{"compound": "oxidation by aqueous ClO⁻ of the Si-Si bond at a (100)-like SiF2-Si edge site of the H-terminated Si10 cage model of silicon", "system": "3 additional explicit waters, etchant concentration 1 mol L⁻¹, via a stepwise oxidation mechanism, not the lowest route located", "method": "LC-ωPBE-D3(BJ)/SMD//B3LYP-D4", "remark": "this method missed its lab check; rough, as a constrained structure stands in for a saddle; only the oxidant's O transfer was searched, and its Cl transfer may be much faster", "Gibbs energy barrier at 25 °C (largest rise from the reactants or any minimum reached first) [kJ/mol]": 43.6}
{"compound": "the aqueous oxidation of the Si-Ge bond of Si(GeH3)(OH)2-GeH3 (a cluster model of SiGe) by H2SO5", "system": "3 further explicit waters, etchant at 1 mol/L, its parts already together, multistep oxidation", "method": "r2SCAN-D4/SMD//B3LYP-D4", "remark": "this method missed its lab check; ωB97M-V's barriers for Ge and SiGe are far above those from measured etch rates", "Gibbs energy barrier at 25 °C (largest rise from the reactants or any minimum reached first) [kJ/mol]": 54.1, "log10 of the Eyring rate per bond in s⁻¹ (25 °C, 1 mol/L of preassociated etchant)": 3.3}
{"compound": "aqueous cleavage of the Si-N bond of Si(OSi(OH)3)(OH)2-NHSiH3 (a cluster model of nitride with silica on it) by HO2⁻ (keeping its O-O bond)", "system": "3 additional explicit water molecules, 1 M etchant, associative mechanism", "method": "ωB97M-V/C-PCM//B3LYP-D4", "remark": "this method missed its lab check; ωB97M-V's Si-N barriers are far below those from measured etch rates", "Gibbs energy barrier at 25 °C (largest rise from the reactants or any minimum reached first) [kJ/mol]": 42.6, "log10 of the Eyring rate per bond in s⁻¹ (25 °C, 1 mol/L of etchant)": 5.3}
{"compound": "the aqueous cleavage of the Si-C bond of Si(OH)2F-CH2SiH3 (a cluster model of SiC or SiCO) by F⁻ with NH4⁺", "system": "3 further explicit waters, etchant at 1 mol/L, its parts already together, associative path", "method": "PBE0-D3(BJ)/SMD//B3LYP-D4", "remark": "this method missed its lab check", "Gibbs energy barrier at 25 °C (largest rise from the reactants or any minimum reached first) [kJ/mol]": 144.3, "log10 of the Eyring rate per bond in s⁻¹ (25 °C, 1 mol/L of preassociated etchant)": -12.5}
{"compound": "reaction in which H2O2 in water oxidizes the indium–arsenic bond of the InAs model cluster In(OH)2(H2O)-AsH2", "system": "6 additional explicit waters, etchant concentration 1 mol L⁻¹, via a stepwise oxidation mechanism, not the lowest route located", "method": "ωB97M-V/SMD//B3LYP-D4", "remark": "this method missed its lab check; probably too high, as this functional overestimates saddles with a long O-O bond; the metal has fewer neighbors than in many solids, so may react far more easily than its film; the metal may hold too few waters; ωB97M-V's barriers on metals are below measured ones", "Gibbs energy barrier at 25 °C (largest rise from the reactants or any minimum reached first) [kJ/mol]": 126.0}
{"compound": "the aqueous cleavage of the Ge-Si bond of GeH3-SiH3 (a cluster model of SiGe) by HF with H3O⁺", "system": "3 further explicit waters, etchant at 1 mol/L, its parts already together, an alternative to the lowest path found, dissociative path", "method": "ωB97M-V/C-PCM//B3LYP-D4", "remark": "this method missed its lab check; rough, as a constrained structure stands in for a saddle; ωB97M-V's barriers for Ge and SiGe are far above those from measured etch rates", "Gibbs energy barrier at 25 °C (largest rise from the reactants or any minimum reached first) [kJ/mol]": 204.1}
{"compound": "Si–O bond cleavage in Si(OH)2F-OSiH3 (a cluster model of SiO2) by OH⁻ in aqueous solution", "system": "4 additional explicit water molecules, 1 M etchant, associative mechanism", "method": "DLPNO-CCSD(T)/CBS//B3LYP-D4 plus ωB97M-V/SMD solvation", "remark": "this method missed its lab check", "Gibbs energy barrier at 25 °C (largest rise from the reactants or any minimum reached first) [kJ/mol]": 65.8, "log10 of the Eyring rate per bond in s⁻¹ (25 °C, 1 mol/L of etchant)": 1.3}
{"compound": "Si–O bond cleavage in SiF3-OHf(OH)3 (hafnium silicate cluster model) by H3PO4 in aqueous solution", "system": "3 additional explicit water molecules, 1 M etchant, associative mechanism", "method": "ωB97M-V/SMD//B3LYP-D4", "remark": "this method missed its lab check; the metal has fewer neighbors than in many solids, so may react far more easily than its film; the metal may hold too few waters; forms with a further bridge, which can be much lower, were left out", "Gibbs energy barrier at 25 °C (largest rise from the reactants or any minimum reached first) [kJ/mol]": 54.3, "log10 of the Eyring rate per bond in s⁻¹ (25 °C, 1 mol/L of etchant)": 3.3}
{"compound": "NH4⁺-assisted cleavage by F⁻ of the Ge–Si bond in a GeH3-SiH3 cluster representing SiGe in water", "system": "1 M pre-complexed etchant, +3 explicit H2O, direct reaction, no adduct formed", "method": "PBE0-D3(BJ)/SMD//B3LYP-D4", "remark": "this method missed its lab check; rough, as its top isn't a saddle; ωB97M-V's barriers for Ge and SiGe are far above those from measured etch rates", "Gibbs energy barrier at 25 °C (largest rise from the reactants or any minimum reached first) [kJ/mol]": 167.7, "log10 of the Eyring rate per bond in s⁻¹ (25 °C, 1 mol/L of preassociated etchant)": -16.6}
{"compound": "H2F3⁻ attack on the phosphosilicate glass (PSG) model cluster Si(OH)3-OPO(OH)2 in water with rupture of the Si–O bond", "system": "3 additional explicit water molecules, 1 M etchant, associative pathway, not the lowest path found", "method": "ωB97M-V/SMD//B3LYP-D4", "remark": "this method missed its lab check", "Gibbs energy barrier at 25 °C (largest rise from the reactants or any minimum reached first) [kJ/mol]": 43.5}
{"compound": "Si–O bond cleavage in SiF3-OHf(OH)3 (hafnium silicate cluster model) by HF in aqueous solution", "system": "3 additional explicit water molecules, 1 M etchant, associative mechanism", "method": "ωB97M-V/SMD//B3LYP-D4", "remark": "this method missed its lab check; the metal has fewer neighbors than in many solids, so may react far more easily than its film; the metal may hold too few waters; forms with a further bridge, which can be much lower, were left out", "Gibbs energy barrier at 25 °C (largest rise from the reactants or any minimum reached first) [kJ/mol]": 43.3, "log10 of the Eyring rate per bond in s⁻¹ (25 °C, 1 mol/L of etchant)": 5.2}
{"compound": "aqueous cleavage of the Si-C bond of SiH-CH2 at a corner of the cage Si4(CH2)6, whose other corners bear H (a cluster model of SiC) by water", "system": "in pure water, 3 extra waters treated explicitly, direct reaction without adduct formation, not the most favorable pathway found", "method": "r2SCAN-D4/SMD//B3LYP-D4", "remark": "this method missed its lab check", "Gibbs energy barrier at 25 °C (largest rise from the reactants or any minimum reached first) [kJ/mol]": 212.5}